Simulation summary

1. NaS2Tm [No. 166]: DFT-PBEsol density of states within about 0.2 eV of the Fermi level 2.145 states/eV per atom, mean Fermi velocity 0.516 10⁵ m/s, spin polarisation near the Fermi level -94.05 %, largest spin moment on one atom 1.669 μB
2. HfIrNb2O8(100) surface [No. 65], 10.2 Å film: DFT-HSE06 density of states within about 0.2 eV of the Fermi level 0.308 states/eV per atom
3. CaSc4Ga5 [P4/mmm], (101) surface, 9.9 Å film: HSE03 density of states within about 0.2 eV of the Fermi level 0.468 states/eV per atom
4. ZrIr2 [I41/amd], (001) surface, 12.3 Å film: DFT-r2SCAN density of states within about 0.2 eV of the Fermi level 0.731 states/eV per atom
5. C4HfMoTa2(010) surface [No. 12], 6.3 Å film: DFT-HSE06 density of states within about 0.2 eV of the Fermi level 0.274 states/eV per atom
6. Fe3Al2Ge [P63/mmc], (10-10) surface, 12.6 Å film: HSEsol density of states within about 0.2 eV of the Fermi level 0.327 states/eV per atom, spin polarisation near the Fermi level -20.65 %, largest spin moment on one atom 2.837 μB
7. Au5Cu4 [I4/mmm]: DFT-r2SCAN density of states within about 0.2 eV of the Fermi level 0.265 states/eV per atom
8. CoFe2MnNi2(110) surface [No. 99], 6.9 Å film: DFT-PBEsol (remark: doubtful) density of states within about 0.2 eV of the Fermi level 1.245 states/eV per atom